Calculated properties

crystal, space group, case, method, result
TiNi9Sb2, #123, "neutral point defect V_{Ni} (site 3 of 4), 48-site supercell", r²SCAN, N(E) within ~0.4 eV of E_F 0.638 states/eV per atom
HfPdSb, Pnma, "Cd substituting for Sb, 1 in 8", LDA, N(E) within ~0.4 eV of E_F 0.443 states/eV per atom
Sc3PTe, P-1, -, r2SCAN+D3(BJ), N(E) within ~0.4 eV of E_F 0.734 states/eV per atom
InAlPSb, #156, "neutral point defect P_{Sb}, 36-site supercell", LAK, N(E) within ~0.4 eV of E_F 0.033 states/eV per atom
HfLi2Au2Hg, #8, -, HISS, N(E) within ~0.4 eV of E_F 0.276 states/eV per atom
Sn2S3Te, Pm, -, r2SCAN+D3(BJ), N(E) within ~0.4 eV of E_F 0.149 states/eV per atom
Hf2TaS4Se2, #156, -, GGA-PBEsol, N(E) within ~0.4 eV of E_F 0.271 states/eV per atom
Zr4GaPN2, #187, "point defect C_{N}, 1/8 substitution", GGA-PBEsol, N(E) within ~0.4 eV of E_F 0.269 states/eV per atom
AgCuSb, #129, "point defect Pb_{Sb}, 1/8 substitution", GGA-PBEsol, N(E) within ~0.4 eV of E_F 0.309 states/eV per atom
La2Pd3Zn6, #189, -, mTASK, N(E) within ~0.4 eV of E_F 0.421 states/eV per atom
Mg4Sc5Au, #123, -, r²SCAN, N(E) within ~0.4 eV of E_F 0.911 states/eV per atom
YRhPt2, #123, "neutral point defect Pt_{Y}, 32-site supercell", r2SCAN+SOC, N(E) within ~0.4 eV of E_F 0.846 states/eV per atom
Ba2Pd4CuSn3, #115, "point defect Cs_{Ba}, 1/8 substitution", rev-vdW-DF2, N(E) within ~0.4 eV of E_F 0.569 states/eV per atom
Hf2CrMn3, #166, "point defect Fe_{Mn}, 1/12 substitution", GGA-PBEsol, N(E) within ~0.4 eV of E_F 0.984 states/eV per atom; degree of spin polarisation around E_F 19.36 %; net spin magnetization integrated over the cell 8.624 Bohr magnetons; maximum local spin moment 1.262 Bohr magnetons
Rh4Cu2B3, #38, "neutral point defect V_{Rh} (site 2 of 4), 36-site supercell", r²SCAN, N(E) within ~0.4 eV of E_F 0.293 states/eV per atom
Ni3Sn-type Ti3In, -, "point defect Na_{Ti}, 8.33% Na doping", SOGGA, N(E) within ~0.4 eV of E_F 1.297 states/eV per atom
Ta2MoSi2C5, P3m1, "Ga substituting for Si (site 1 of 2), 1 in 8", HSE, N(E) within ~0.4 eV of E_F 0.319 states/eV per atom
SrRh2B2, #70, -, r²SCAN, N(E) within ~0.4 eV of E_F 0.221 states/eV per atom
Mg11AuZn2Ga2, P1, far pair, BEEF-vdW, N(E) within ~0.4 eV of E_F 0.376 states/eV per atom
CaNiAsN, P4/nmm, "Sr substituting for Ca, 1 in 8", v2-sregTM, N(E) within ~0.4 eV of E_F 0.381 states/eV per atom
K3Ta2PbO9, #164, -, HISS, N(E) within ~0.4 eV of E_F 0.392 states/eV per atom
La2Au4CuGa3, #115, "point defect Pd_{Au} (site 3 of 3), 25% Pd doping", HSE, N(E) within ~0.4 eV of E_F 0.464 states/eV per atom
Y2Rh3Ge, #166, -, rMS-RPBEl, N(E) within ~0.4 eV of E_F 0.524 states/eV per atom
alpha-Ti, P63/mmc, "Ga substituting for Ti, 3.12% Ga", r2SCAN-L, N(E) within ~0.4 eV of E_F 1.214 states/eV per atom